DFT results

Q: What does DFT (r2SCAN) give for Ni$_{0.46}$Co$_{0.38}$B$_{0.16}$ metallic glass (remark: a learned potential made the glass)?
A: The specific heat capacity in the harmonic approximation at 100 K is 0.233 J/(g K), the specific heat capacity in the harmonic approximation at 150 K is 0.322 J/(g K), the specific heat capacity in the harmonic approximation at 200 K is 0.374 J/(g K), the specific heat capacity in the harmonic approximation at 250 K is 0.406 J/(g K), the specific heat capacity in the harmonic approximation at 300 K is 0.427 J/(g K) and the specific heat capacity in the harmonic approximation at 400 K is 0.451 J/(g K).

Q: What does r2SCAN+rVV10 give for a-H-C-N-Si (23 at.% C, 18 at.% N and 17 at.% Si, balance H, 2.080 g/cm3) (remark: a learned potential made the glass)?
A: The specific heat capacity in the harmonic approximation at 100 K is 0.264 J/(g K), the specific heat capacity in the harmonic approximation at 150 K is 0.459 J/(g K), the specific heat capacity in the harmonic approximation at 200 K is 0.641 J/(g K), the specific heat capacity in the harmonic approximation at 250 K is 0.809 J/(g K), the specific heat capacity in the harmonic approximation at 300 K is 0.962 J/(g K) and the specific heat capacity in the harmonic approximation at 400 K is 1.22 J/(g K).